Calculated properties

Task: estimate the HSE06 result for S incorporated on the C sublattice neighboring the N interstitial (S_C–Nᵢ) in 4H-SiC (No. 186) (4H polytype, charge 0, spin 1/2, on the hexagonal site of C, about C1 symmetry, nucleus: N with 1 S at 1.59 Å and 2 Si at 1.71 to 1.73 Å, part of the defect, 3.07 Å from the atom with the most spin) (remark: this charge is never the stable one; the sign means little, as η is near 1).
Answer: CQ(¹⁴N) 3.40 MHz and quadrupole asymmetry parameter 0.94

Q: What does r2SCAN on HSE06 geometries give for Ag incorporated on the Ga sublattice (AgGa) in hexagonal GaN (charge 0, spin 1, about Cs symmetry, nucleus: N with 3 Ga at 1.89 to 1.92 Å and 1 Ag at 2.13 Å, 3.49 Å from the atom with the most spin, mean of 2 alike)?
A: The CQ(¹⁴N) is -0.86 MHz and the net unpaired spin inside the atomic Voronoi polyhedron is 0.184 electrons.